{"compound": "organosilicate glass (SiCOH) with CH2 as a quarter of its bridges (modelled as Si32C16O48H32)", "system": "one CO2 molecule, at one cell's lowest site, centred 3.02 Å from the nearest atom of the undisturbed glass, closest contact O to H 2.64 Å, at rest", "method": "r2SCAN+rVV10", "remark": "the glass is a bond-switching model", "sum of the net Bader charges of the molecule's atoms [e]": -0.02, "r_max (longest bond in the molecule) [Å]": 1.169, "maximum host-atom displacement [Å]": 0.08, "distortion energy of the glass matrix [eV]": 0.00}